Simulation summary

Sc3Co2Ni (P4/mmm) / r2SCAN / local magnetic moment on Co: 1.22 Bohr magnetons / local magnetic moment on Ni: 0.19 Bohr magnetons
tetragonal CaLaSn (P4/nmm) / r2SCAN / local magnetic moment on Ca: 0.14 Bohr magnetons / local magnetic moment on La: 0.26 Bohr magnetons / local magnetic moment on Sn: -0.07 Bohr magnetons